Simulation summary

monoclinic ZrO2 [#14], Al_Zr-Al_Zr complex, charge 0 by DFT-r2SCAN (remark: such values missed their lab check, which had only other elements) -> initial-state Zr 3d core-level binding energy shift relative to the pristine crystal for an atom 3.4 Å from the defect center 0.03 eV, initial-state Zr 3d core-level binding energy shift relative to the pristine crystal for an atom 4.8 Å from the defect center 0.19 eV, initial-state contribution to the Zr 3d XPS binding-energy shift from the pristine crystal, averaged over 2 atoms 5.1 Å from the defect centre -0.15 eV